ordered Mg$_{0.4}$Cd$_{0.2}$Zn$_{0.4}$Te (010) surface in Imm2, 6.7 Å film | DFT-PBEsol | electron affinity (EA): 3.6 eV
ordered In$_{0.8}$Ga$_{0.2}$P$_{0.6}$As$_{0.4}$ (11-20) surface in R3m, 4.2 Å film | PBE+D3 | electron affinity (EA): 3.6 eV
Sb4Se3Te3 in Cm, sheet, 3 layers | PBE+D3(BJ) (remark: doubtful) | electron affinity (EA): 4.4 eV
Rb2CaHfSe4 in C2/m, (010) surface, 10.1 Å film | DFT (LDA) | electron affinity (EA): 3.8 eV